Simulation summary

[MACE-MPA-0 (machine-learned potential)] orthorhombic GaAl5Hf2 (C222): polycrystalline transverse sound velocity = 3.566 km/s, Debye temperature from elastic constants = 457.1 K
[Stillinger-Weber (force field)] monoclinic CdZn2HgS4 (Pm): polycrystalline transverse sound velocity = 2.489 km/s, Debye temperature from elastic constants = 295.2 K
[PET-MAD-S 1.6 (machine-learned potential)] monoclinic Al3InP2Sb2 (Cm): polycrystalline transverse sound velocity = 2.752 km/s, Debye temperature from elastic constants = 308.0 K
[r²SCAN] monoclinic Au2AgK3As2 (C2/m): polycrystalline transverse sound velocity = 1.383 km/s, Debye temperature from elastic constants = 152.4 K
[GGA-PBEsol] tetragonal Al5CoRh4 (P4/mmm): polycrystalline transverse sound velocity = 3.814 km/s, Debye temperature from elastic constants = 540.4 K
[GGA-PBEsol] RhCo (P4mm): polycrystalline transverse sound velocity = 3.481 km/s, Debye temperature from elastic constants = 502.4 K
[SevenNet-0 (machine-learned potential)] trigonal RhKCsF6 (P3m1) (remark: doubtful: it relaxed to a cell whose proportions differ from the given one's by over 8%): polycrystalline transverse sound velocity = 1.151 km/s, Debye temperature from elastic constants = 144.1 K
[GGA-PBEsol] tetragonal Al2Ag3NiTi6 (I4mm): polycrystalline transverse sound velocity = 2.850 km/s, Debye temperature from elastic constants = 380.6 K
[PET-OMAD-S (machine-learned potential)] CuTaNbSb3 (I212121): polycrystalline transverse sound velocity = 2.674 km/s, Debye temperature from elastic constants = 330.4 K
[MACE-MPA-0 (machine-learned potential)] BaSr3Pd4Te4 (C2): polycrystalline transverse sound velocity = 1.752 km/s, Debye temperature from elastic constants = 190.3 K
[SevenNet-l3i5 (machine-learned potential)] cubic Pt12Cr3V (Im-3m): polycrystalline transverse sound velocity = 2.203 km/s, Debye temperature from elastic constants = 297.8 K
[GGA-PBEsol] hexagonal ZnNi6Hf (P-6m2): polycrystalline transverse sound velocity = 2.449 km/s, Debye temperature from elastic constants = 360.7 K